First-principles data

A random mixed crystal of Zr₅Si₁.₅Ga₁.₅ [P6₃/mcm] was studied in r2SCAN meta-GGA, where its E_f equals -0.73 eV atom⁻¹.